DFT results

amorphous ternary oxide containing gallium and zinc in a mole ratio of 5 to 1, Ga atom (with a share of the trapped electrons; neighbours O at 1.85, 1.91 and 1.97 Å; nearest metal Ga at 2.40 Å; 1.56 Å from the defect) at an O vacancy with one H 2.2 Å away (charge -1; as H on metal; the missing O was bonded to 2 Ga and 1 Zn; the metals nearest to the vacant site are Ga at 1.4 Å, Ga at 1.6 Å, Zn at 2.4 Å, Ga at 2.7 Å and Zn at 3.1 Å) | r2SCAN (remark: not checked against measurements; a learned potential made the glass; metals trap two of the electrons; without the cell's charged background, about 0.2 eV higher per unit of positive charge; with the core hole its sign may differ) | initial-state Ga 1s binding-energy shift (relative to its element's mean in the defect-free film): -0.14 eV | initial-state Ga 1s binding-energy shift (relative to the same atom without the defect): -0.01 eV
H-covered AlN(0001) with a 2×2 N-adatom reconstruction, reaction GeH4(g) + H* → GeH3* + H2(g) (exchange with a surface group; the molecule's H atom bonds to the surface group's H atom, and the rest of the molecule stays on the surface) at a surface N adatom, cell cross-section 1.00 nm² parallel to the surface | r2SCAN+rVV10 | Bader charge of the reacting N atom at the transition state: -2.23 e | Bader charge of the reacting Ge atom at the transition state: 1.39 e
reconstructed amorphous Al2O3 with OH, then OH replaced by F at 5.4 per nm², recoil ejection of AlF from the surface, collective outward surface-normal kick of AlF, 2 Al-O and 2 Al-F substrate bonds, Al 1.39 Å below the highest atom, 1.11 nm² cell, 0 K | r2SCAN molecular dynamics (remark: not checked against measurements; a learned potential made the glass) | outward kinetic energy left to the AlF3 once it has escaped (estimated after a recoil of 12.31 eV): 0.55 eV | outward kinetic energy left to the AlF3 once it has escaped (estimated after a recoil of 12.99 eV): 1.34 eV | outward kinetic energy left to the AlF3 once it has escaped (estimated after a recoil of 18.16 eV): 5.55 eV
OH-terminated amorphous InGaZnO4 (6.9 OH nm⁻²), band of the bend of OH bonded to Ga and In (the higher in wavenumber of 2 such; one mode per cell) at the reacting site before the step O-GaMe2* + H2O → O-GaMe(OH)* + CH4 (earlier: GaMe3 binds at O-H and loses Me as CH4), cell covering 1.2 square nanometres | PBEsol (remark: not checked against measurements; one small patch, and a learned potential made the glass; noisy force constants; rough, from few k-points) | infrared intensity (per cell, summed over both in-plane directions): 110 km/mol
AlOs [Pm-3m], free-standing [100] NW (diameter 0.59 nm), 6 atoms per unit cell, composition Al3Os3 | PBEsol on rescaled r2SCAN geometries (remark: not checked against measurements) | excess energy over the bulk crystal (0 K): 1.769 eV/atom | excess energy per nominal surface area (0 K): 3.09 J/m²
amorphous ternary oxide containing indium and zinc in a mole ratio of 1 to 5, Zn atom (bonded to 3 O and 1 H; to 4 O without the defect; 1.71 Å from the defect) at an O vacancy holding one H (charge +1; as H on metal; the missing O was bonded to 4 Zn; nearest metals Zn at 1.9 Å, Zn at 2.0 Å, Zn at 2.1 Å, Zn at 3.1 Å and Zn at 3.1 Å) | r2SCAN (remark: not checked against measurements; a learned potential made the glass; without the cell's charged background, about 0.2 eV higher per unit of positive charge; with the core hole its sign may differ) | initial-state Zn 1s binding-energy shift (relative to its element's mean in the defect-free film): 0.67 eV | initial-state Zn 1s binding-energy shift (relative to the same atom without the defect): 0.42 eV
cubic boron nitride, tungsten at an interstitial site (W_i), 1 × 10²⁰ neutral defects per cubic centimeter | HSE06 (partly with r2SCAN force constants) + T-matrix and Boltzmann transport (remark: the same calculation in r2SCAN missed its lab check; from a small supercell, whose images affect the defect strongly) | lattice thermal conductivity at 200 K: 203 W/(m K) | lattice thermal conductivity at 400 K: 152 W/(m K) | lattice thermal conductivity at 600 K: 149 W/(m K)
short-circuited Ru(0001)/HfO2(111)/Ru(0001) capacitor with a polar Pca2_1 film, 6 cation planes thick, hcp Ru strained to fit the film, abrupt single-domain model, polarization counted from cubic fluorite, with 1/2 F added for each outermost cation at its top interface, polarized toward the top interface | RPBE on r2SCAN+rVV10 geometries (remark: not checked against measurements) | shift of the top interface's electron barrier from the stoichiometric interface's: -0.04 eV
t-HfO2:La (P42/nmc) with 12.5% La on the cation sublattice and 3.12% charge-compensating V_O on the O sublattice, +2% biaxial strain relative to the polar phase's (111) plane, lowest-energy orientation for this phase, one Hf28La4O62 SQS cell | r2SCAN (remark: the same calculation in r2SCAN+rVV10 missed its lab check; the tetragonal cell is distorted, and is tetragonal only on average) | energy relative to the monoclinic film: -44.1 meV per formula unit
In-Ga-Zn oxide (amorphous, 3:2:1 metal atomic ratio), O atom (bonded to 1 Ga and 2 Zn; 3.48 Å from the defect) at an O vacancy holding one H (charge +1; as H on metal; the missing O was bonded to 1 In, 1 Ga and 1 Zn; nearest metals Ga at 1.8 Å, In at 2.1 Å, Zn at 2.3 Å, Ga at 3.1 Å and In at 3.7 Å) | HSE06 on r2SCAN geometries (remark: such values missed their lab check; a learned potential made the glass) | quadrupole coupling C_Q of ¹⁷O: 5.14 MHz
reaction Ti(N(CH3)2)2Cl2* → Ti(N(CH3)2)2Cl* + Cl* on Al-terminated Al3Ti(110) precovered with 2.9 CH3CH(CH2)CH3 per nm², 1.4 nm² of surface per periodic cell | r2SCAN+rVV10//rev-vdW-DF2 (remark: the same calculation in rev-vdW-DF2 missed its lab check on clean surfaces' barriers; the barrier may be too high, as the path starts above the reactants' lowest state; the layer rearranges into a higher form than its reference, and a lower one may exist; the search may have missed a lower arrangement of the layer) | energy of the transition state relative to the gas-phase reactant: -0.60 eV | energy of the transition state less that on the clean surface, both relative to the gas: 1.20 eV
monoclinic hafnium dioxide [P21/c], hafnium vacancy defect adjacent to sulfur replacing oxygen (Vac_Hf–S_O), charge -1, spin 1/2, on the O site with 3 Hf at a mean 2.08 Å, about C1 symmetry, nucleus: Hf with 7 O at 1.98 to 2.24 Å, 3.82 Å from the atom with the most spin | PBEsol on HSE06 geometries (remark: this charge is never the stable one) | net spin on the atom (in its Voronoi cell): 0.013 electrons